HfNi2Si2 [P4/nmm]; PBEsol; mean atomic volume 13.2 Å³ per atom
L12 TaRh3, Cr replacing Ta, 1 in 8; HISS (remark: doubtful); total magnetic moment per cell 2.84 Bohr magnetons; highest spin moment of any atom 3.515 Bohr magnetons
HfZr5C2P2 [Amm2]; PET-OMAD-S (machine-learned potential); transverse sound velocity vt of the polycrystalline aggregate 3.648 km s⁻¹; Debye temperature from elastic wave velocities 477.1 K
monoclinic SrAl4O7 [C2/c, #15], As replacing Al (site 1 of 2), 1 in 16; HSE06; a-axis length 12.99 angstrom; b 9.119 angstrom; lattice parameter c 5.562 angstrom; mean distance between the dopant and its 4 nearest neighbours 2.001 angstrom; volume change per atom 0.655 %
trigonal Hf24Ga6SiC17 [P31m, #157]; r2SCAN; density of electronic states g(E) within roughly 0.4 eV on either side of the Fermi level 0.192 states/eV per atom
V3Mo5 [P4/mmm]; r2SCAN+SOC; density of electronic states g(E) within roughly 0.4 eV on either side of the Fermi level 0.593 states/eV per atom
tetragonal Cd2HgS2Te(100) slab [I-4m2, #119], 8.6 Å film; r2SCAN+D4; E_vac − E_CBM 4.36 eV
rhombohedral Sc4Al3N7 [R3m, #160]; PBEsol; Hill shear modulus 162.5 GPa; Hill Young's modulus EH 394.2 GPa; elastic stiffness constant C11 460.5 GPa; elastic stiffness constant C12 126.9 GPa
SnGe9Si2 [P-4m2], In substituting for Sn, 1 in 4; SCAN (remark: doubtful: it includes the strain energy of another functional's geometry); substitutional energy 0.00 eV
tetragonal TiTa2 [I4/mmm, #139], Sn replacing Ta, 1 in 18; BLYP; density of electronic states g(E) within roughly 0.4 eV on either side of the Fermi level 1.442 states/eV per atom
trigonal CoAg3Cu2 [P3m1, #156]; EAM (force field); mean atomic volume 14.7 Å³ per atom
cubic TiRhCoSn(110) slab [F-43m, #216], 8.7 Å film; PBEsol (remark: not the ground state); mean nearest-neighbour (NN) spacing 2.487 angstrom; film thickness (nucleus to nucleus) 7.022 angstrom; minimum distance between any two atoms 2.352 angstrom
VRh8 [I4/mmm], (110) surface, 11.3 Å film; MS1; WF 4.78 eV
hexagonal ZrCuSn(11-20) slab [P-6m2, #187], 8.8 Å film; PET-MAD-S 1.6 (machine-learned potential); surface energy 1.59 J m⁻²
tetragonal ScPd7Ge2 [I4/mmm, #139]; r2SCAN; E_form -0.66 eV/atom
cubic ordered RuGe0.5Si0.5(110) slab [Fm-3m, #225], 8.4 Å film; WC; WF 4.91 eV